{"formula": "cubic YOH", "sg": "F-43m, cubic", "xc": "vdW-DF3-opt1", "volume per atom [Å^3/atom]": 12.1}
{"formula": "B₈P₆SbAs", "sg": "Amm2, orthorhombic", "case": "-3.6% uniaxial deformation along [001], cell otherwise fixed", "xc": "GFN1-xTB (tight binding)", "mh* (harmonic average over directions) [mₑ]": 0.228, "elastic strain energy [meV atom⁻¹]": 14.91, "stress along the uniaxial loading direction (positive for tension) [GPa]": -10.71}
{"formula": "TaWCo₄Al₂ intermetallic", "sg": "P4/mmm, tetragonal", "xc": "TPSS", "net spin moment [Bohr magnetons per atom]": 0.62}
{"formula": "Pt₂Ni₂AgRu₃ intermetallic", "sg": "I4mm, tetragonal", "xc": "HISS", "volume per atom [Å^3/atom]": 13.3}